clean (2 × 1) Si(001) surface, band of the scissor of AsH2 bonded to Si (one mode per cell) at the reacting site after the step AsH3(g) → AsH2* + H* (at the two atoms of one dimer (bare Si and bare Ge)), 2.4 nm² cell by DFT-PBEsol (remark: not checked against measurements; the product may have lower forms; rough, from few k-points) -> IR intensity per cell summed over both in-plane directions 35 km/mol
In cluster with 5 atoms on a free-standing MoS₂ single layer containing V_S at one in 16 top S sites, lowest form found, unreacted with the surface by DFT-PBEsol (remark: the same calculation in r2SCAN+rVV10 missed its lab check; each separated part has a vacancy of its own) -> energy gain per atom on clustering of isolated adatoms (positive if clustering is favourable) -0.23 eV, reaction energy for cluster(N) → cluster(N−1) + isolated adatom, all adsorbed -0.59 eV, splitting energy into 3-atom + 2-atom adsorbed clusters -0.49 eV
rutile O₂Ti, Asᵢ by r2SCAN with HSE06 band edges (remark: a lower state may be missing; a charge may not be stable; the host's gap is unsure) -> (3+/+) charge transition level above the VBM 3.16 eV, (3+/+) charge transition level below the CBM 0.21 eV
HfO₂(1̄11) (monoclinic, fluorinated surface, 18.3 F/nm²), reaction Hf(CH3CN)* + 4 F* → Hf vacancy + HfF4(CH3CN)(g) at a top Hf atom (originally bonded to already come out onto the surface, 6.3 Å from its site, and has 6 F), in a rebuilt form of the surface, 1.31 nm² cell by HSE06-D3(BJ)//r2SCAN+rVV10 (remark: not checked against measurements; the surface has many rebuilt forms, and lower ones may exist; the surface is metastable, as it has a lower form) -> E_des(etch product) 3.00 eV
amorphous InGaZnO₄ generated with a cooling rate of 3 K/ps, O atom (of a hydroxyl; neighbours Ga at 1.94 Å (which has 6 O), Ga at 2.07 Å (5 O), Zn at 2.50 Å (5 O); H at 0.972 Å; 0.97 Å from the defect) at interstitial H (charge -1; as a hydroxyl; nearest metals Ga at 2.4 Å, Ga at 2.5 Å, Zn at 2.5 Å, Ga at 2.6 Å and In at 2.7 Å) by HSE06 ΔSCF on r2SCAN geometries (remark: a learned potential made the glass; metals trap two of the electrons, and in HSE06 such forms are almost never as stable as charge +1; includes a lasting rearrangement of the glass; without the cell's charged background, about 0.2 eV higher per unit of positive charge) -> XPS chemical shift ΔEb of the O 1s level relative to its mean in the defect-free film 0.97 eV
AuAl (P21/m) by DFT-r2SCAN (remark: not checked against measurements) -> SF, summed over both spins 22.5 Å⁻², average Fermi velocity 11.8 ×10⁵ m/s, density of states at the Fermi level 0.215 states/(eV atom)
layer of atomic O on the Al-terminated θ-CuAl2(001) surface, 5.5 O atoms/nm² by rev-vdW-DF2 (remark: this method missed its lab check on pure metals) -> mean adsorption energy per O atom (O taken from gaseous H2O minus H2, negative if exothermic) -2.33 eV
monoclinic (P21/c) ZrO2 with Al on 12.5% of the cation sites and F on 6.25% of the anion sites, stress-free, one quasi-random Zr28Al4O60F4 cell by r2SCAN+rVV10 -> mass per unit volume 5.549 g/cc, effective polar vibrational mode frequency 346 cm-1